DFT results

- gaseous GaF2Br: HSE06-D3(BJ)//r²SCAN+rVV10 (remark: only r2SCAN+rVV10 has a lab check's verdict) ΔE for 2 monomers → dimer, per dimer -1.63 eV
- gaseous InF2(OCH3): r²SCAN+rVV10 ΔE for 2 monomers → dimer, per dimer -2.59 eV
- gaseous Al(OCH3)3: r²SCAN+rVV10 ΔE for 2 monomers → dimer, per dimer -2.89 eV